DFT results

As3 Ga6 P2 Sb1 (Pmm2, no. 25), neutral missing Ga atom (site 3 of 4), 24 atoms/cell
functional: PBEsol
theoretical max. energy gap near EF: 0.271 eV
theoretical electronic gap between occupied and empty levels: 0.000 eV

FePt2 (I41/amd), (001) surface, 11.5 Å film
functional: MEAM (force field)
surface formation energy: 2.7 J m⁻²